Calculated properties

compound & space group & functional & result \\
\hline
NpOSe & P4/nmm & r2SCAN meta-GGA & 6d orbital population per Np atom (occupied states) 1.6; occupied Np 6d band center relative to the Fermi level -4.00 eV; 5f orbital population per Np atom (occupied states) 3.9; occupied Np 5f band center relative to the Fermi level -1.25 eV; 2p orbital population per O atom (occupied states) 4.6; occupied O 2p band center relative to the Fermi level -4.81 eV \\
monoclinic LiZn₂GaCl₆ & C2/c & r2SCAN+rVV10 & avg. Bader vol. (Li) 3.8 Å^3; avg. Bader vol. (Zn) 12.6 Å^3; avg. Bader vol. (Ga) 23.2 Å^3; avg. Bader vol. (Cl) 32.4 Å^3 \\
tetragonal ordered Mg₀.₂₅Hg₀.₂₅Cd₀.₅S & I4̄2m & r2SCAN + SOC & magnitude of the valence-band spin splitting 0.00 meV; conduction-band spin splitting 0.00 meV \\
cubic IrCuZnGa & F4̄3m & r2SCAN meta-GGA & DOS(E_F) (with SOC) 0.37 per eV per atom \\
orthorhombic C₁₅H₁₁NS & Cmc2₁ & r2SCAN+rVV10 shifted to the HSE06 gap & zero-frequency electronic refractive index 1.90; optical dielectric constant 3.62; index of refraction n for 589 nm light 1.98; birefringence Δn at long wavelengths 0.370; birefringence (λ = 589 nm) 0.439; Abbe no. 16 \\
monoclinic KGaS₂ & C2/c & r2SCAN meta-GGA & occupied S 3p band centre relative to the VBM -1.61 eV \\
monoclinic AgZnAl₄ & C2/m & r2SCAN meta-GGA & imaginary part of the interband dielectric function at 3 eV 13; imaginary part of the interband dielectric function at 5 eV 2.0 \\
hexagonal Zr₅Pb₃O & P6₃/mcm & r2SCAN meta-GGA & volume per atom 20.5 Å³/atom \\
cubic Ba₂PaVO₆ & Fm3̄m & r2SCAN meta-GGA & absolute value of eQV_zz/h at the vanadium nucleus 9.31 MHz; highest ν_NQR(V) 2.00 MHz; principal component of the electric field gradient at the oxygen site -1.03 ×10²¹ V/m²; η of the EFG at O 0.03; absolute value of eQV_zz/h at the oxygen nucleus 0.640 MHz; highest ν_NQR(O) 0.192 MHz \\
tetragonal CdGaAlS₄ & I4̄ & r2SCAN meta-GGA & m* of holes parallel to the (001) plane 1.7 m0; c-axis hole effective mass 1.5 m0 \\
tetragonal Ni₅GaS & P4/mmm & r2SCAN meta-GGA & R(450 nm) 56 %; R(550 nm) 63 %; R(633 nm) 63 %; R(650 nm) 63 % \\
orthorhombic ZnAlF₅ & Immm & r2SCAN meta-GGA & effective mass of holes in the a direction 3.5 m0; hole effective mass along [010] 6.0 m0 \\
V3Au & Cmmm & r2SCAN meta-GGA & 3d orbital population per V atom (occupied states) 3.9; occupied V 3d band center relative to the Fermi level -1.56 eV; 5d orbital population per Au atom (occupied states) 9.6; occupied Au 5d band center relative to the Fermi level -5.37 eV \\
monoclinic C₈H₁₂NO₅PS₂ & P2₁/m & r2SCAN+rVV10 shifted to the HSE06 gap & index of refraction at 589 nm along a principal axis tilted 36° from a 1.58; index of refraction for b-polarized light (589 nm) 1.75; n(589 nm) at 18° from c 1.85 \\
cubic Ti₄SnTe₈ & F4̄3m & r2SCAN+rVV10 & 3d orbital population per Ti atom (occupied states) 2.8; occupied Ti 3d band center relative to the Fermi level -1.83 eV; 5s orbital population per Sn atom (occupied states) 1.5; occupied Sn 5s band center relative to the Fermi level -8.17 eV; 5p orbital population per Sn atom (occupied states) 2.2; 5s orbital population per Te atom (occupied states) 1.8 \\
tetragonal CaGa₂Al₆ & P4/mmm & r2SCAN meta-GGA & electronic density of states at the Fermi level N(E_F) 0.34 per eV per atom \\
SmNi2Si2 & I4/mmm & r2SCAN meta-GGA & wavelength of the reflectance dip 530 nm; R_min at the reflectivity dip 33 % \\
monoclinic Ti₈BiSb₂ & C2/m & r2SCAN meta-GGA & 5s orbital population per Sb atom (occupied states) 1.6; occupied Sb 5s band center relative to the Fermi level -10.39 eV; 5p orbital population per Sb atom (occupied states) 3.8; occupied Sb 5p band center relative to the Fermi level -3.77 eV \\
cubic PuRh₃ & Pm3̄m & r2SCAN meta-GGA & largest spin magnetic moment in an atom-centered sphere 4.03 μ_B \\
monoclinic Zr₅Co₂ & C2/c & r2SCAN meta-GGA & 4d orbital population per Zr atom (occupied states) 3.1; occupied Zr 4d band center relative to the Fermi level -1.85 eV; 3d orbital population per Co atom (occupied states) 7.9; occupied Co 3d band center relative to the Fermi level -2.14 eV \\
tetragonal LaNiSb₂ & I4/mmm & r2SCAN meta-GGA & average interband ε₂ between 800 and 2500 nm 29 \\
ScCo4B4 & P42/nmc & r2SCAN meta-GGA & ρλ along the worst axis 89.8 ×10⁻¹⁶ Ω m² \\
orthorhombic TiCuZn₆ & Amm2 & r2SCAN meta-GGA & net magnetization 0.00 μ_B/atom \\
tetragonal MgNiF₄ & I4₁md & r2SCAN+U & 3d orbital population per Ni atom (occupied states) 8.1; occupied Ni 3d band centre relative to the VBM -1.49 eV; 2p orbital population per F atom (occupied states) 5.8; occupied F 2p band centre relative to the VBM -3.02 eV \\